According to r2SCAN+rVV10, a surface N atom (bonded to H and Si, and to Ta of the adsorbate; accepting an H bond from N, donating an H bond to N; 0.1 Å above the adsorbate-free surface's top heavy atom) beside the adsorbed product of the step N-H* + Ta(NtBu)(NEt2)3 → N-Ta(NtBu)(NEt2)2* + HNEt2 on β-Si3N4 (0001) with surface densities of 6.0 nm⁻² for NH2 and 6.0 nm⁻² for NH (coverage 0.67 per nm²) (remark: the product may have lower forms) has a d_N-H of 1.03 Å, a d_N-Si of 1.73 Å, a distance from surface N to the bonded Ta atom of the adsorbate of 2.02 Å, a H-bond distance as acceptor, measured to the H on the donor N of 2.40 Å and a H···A contact length of the donated hydrogen bond (A = N) of 2.06 Å. At the ωB97M-V/SMD//B3LYP-D4 level, the transition state in the aqueous oxidation of the Si-H bond of SiH3-H by H2O2 with HCl (3 further explicit waters, etchant at 1 mol/L, its parts already together, one-step oxidation; at this point: Si-O forms, H-O forms, Si-H breaks, O-O breaks and H transfer) shows a Wiberg bond index of the Si–H bond to the leaving group of 0.70, an IAO-derived charge of the silicon center of 0.73 e, a charge of the departing H atom in the intrinsic atomic orbital basis of -0.13 e and a Wiberg index of the developing Si···O bond of 0.37. At the r2SCAN+rVV10 level, the band of the bend of OH bonded to Ga (one mode per cell) at the reacting site after the step O-Si(SiCl3)Cl2* + H2O → O-Si(SiCl3)Cl(OH)* + HCl (earlier: Si2Cl6 binds at O-H and loses Cl as HCl; SiCl3 = trichlorosilyl) on amorphous InGaZnO4 with 6.9 OH/nm² (1.2 nm² cell) (remark: not checked against measurements; one small patch, and a learned potential made the glass; the product may have lower forms) shows a surface-normal component of the infrared intensity per cell of 4.3 km/mol. At the rev-vdW-DF2 level, a single nickel adatom on the clean (100) surface of silicon with a p(2×2) buckled-dimer reconstruction (unreacted with the surface) (remark: the same calculation in r2SCAN+rVV10 missed its lab check; may include a change of the surface itself; an atom lies within the surface; the program warned about an electronic state) shows an adatom adsorption energy vs. free atom, sign chosen so that positive means bound of 5.32 eV. At the HSE06 on r2SCAN geometries level, an O atom (bonded to 2 Ga and 1 Zn; 3.08 Å from the defect) at an O vacancy holding one H (charge -1; as H on metal; the missing O was bonded to 1 Ga and 2 Zn; nearest metals Ga at 1.7 Å, Zn at 2.0 Å, Zn at 2.3 Å, Zn at 2.8 Å and Ga at 3.6 Å) in amorphous Ga-Zn oxide (Ga:Zn = 1:1) (remark: such values missed their lab check; a learned potential made the glass; it may ionize in a larger cell; metals trap two of the electrons) shows a C_Q(¹⁷O) of 5.11 MHz. At the r2SCAN ΔSCF level, a Zr atom (bonded to 6 O at 2.03 to 2.31 Å and 1 F at 2.14 Å; bonded to the added F; 3.3 Å into the monoclinic ZrO2(010) from the electrode's outer plane) at F on O's site (2.0 Å into the monoclinic ZrO2(010) from the electrode's outer plane) in a stack of monoclinic ZrO2(010) between TiN(001) electrodes with 5.5 more O per nm² (remark: atoms' shifts narrowly missed their lab check; one small model of the interface; a final state screened by an electron from the metal, up to 1 eV under the poorly screened one; the oxide's binding energies are probably too high) shows a Fermi-referenced Zr 3d binding energy of the solid minus the vacuum-referenced value for ZrF4 gas of -8.82 eV. According to PW6B95-D3(BJ)//ωB97X-D3(BJ), the abstraction Sn(CH3)4(g) + F(g) → Sn(CH2)(CH3)3(g) + HF(g) has an enthalpy of reaction at 298 K of -131.2 kJ mol⁻¹. According to r2SCAN on r2SCAN+rVV10 geometries, a C atom (in CH3Ga; bonded to 3 H and Ga) of the adsorbed product of the step O-H* + O-GaMe2* → (O)2GaMe* + CH4 (earlier: GaMe3 binds at O-H and loses Me as CH4) on rutile SnO2(110) hydroxylated to 4.7 terminal OH and 4.7 bridging OH per nm² (coverage 0.78 per nm²) (remark: the product may have lower forms) has a Bader charge on C in the ground state of -0.38 e, a Bader charge of C with the core hole (hole charge included) of -1.21 e and a core-hole-induced increase in the adsorbate's Bader electron count (overestimates CT) of 0.23. According to r2SCAN+rVV10, a surface Ir atom (bonded to 9 Ir, and to C and Co of the adsorbate; 1.1 Å below the adsorbate-free surface's top heavy atom) beside reacted Co(CO)3(NO) (split into C2CoNO3 (on Ir) and CO (on Ir and O)) on Ir(111) with one fcc-bound O atom per four top-layer Ir atoms (2×2 periodicity) (coverage 0.98 per nm²) (remark: other products may be lower) has a minimum bond distance r_min(Ir–Ir) of 2.65 Å, a maximum bond distance r_max(Ir–Ir) of 2.82 Å, a distance from surface Ir to the bonded C atom of the adsorbate of 2.05 Å and a distance from surface Ir to the bonded Co atom of the adsorbate of 2.84 Å. At the LAK ΔSCF on r2SCAN geometries level, a Hf atom (bonded to 8 O at 2.01 to 2.36 Å; bonded to the added O; 3.1 Å into the monoclinic HfO2(010) from the electrode's outer plane) at interstitial O (1.3 Å outside the electrode's outer plane) in a stack of sandwich of m-phase HfO2(010) between tungsten (110) slabs (oxygen content raised by 5.6 atoms per nm²) (remark: atoms' shifts narrowly missed their lab check; one small model of the interface; a final state screened by an electron from the metal, up to 1 eV under the poorly screened one; the frozen core made Hf's shifts 21% too large in test molecules) shows a Hf 4f CLS vs. the same atom with the defect absent of 0.56 eV. At the LAK on r2SCAN geometries level, an O atom (bonded to 3 In; 3.95 Å from the defect) at an O vacancy holding one H (charge -1; as H on metal; the missing O was bonded to 2 In and 1 Zn; nearest metals In at 1.4 Å, In at 2.0 Å, Zn at 3.1 Å, Zn at 3.2 Å and In at 3.7 Å) in amorphous indium zinc oxide with an atomic In:Zn ratio of 2:1 (remark: such values missed their lab check; a learned potential made the glass; metals trap two of the electrons, and in HSE06 such forms are almost never as stable as charge +1; includes a lasting rearrangement of the glass) shows a C_Q(¹⁷O) of 2.93 MHz. According to r2SCAN with HSE06 band edges, Ag incorporated on the Li sublattice in ferroelectric NbLiO3 (space group R3c, rhombohedral) (remark: less sure for a partly filled d or f shell; a charge may not be stable; the host's gap is unsure) has a (0/+1) level relative to the valence band maximum of 1.98 eV and a (0/+1) level's depth below the conduction band minimum of 3.05 eV.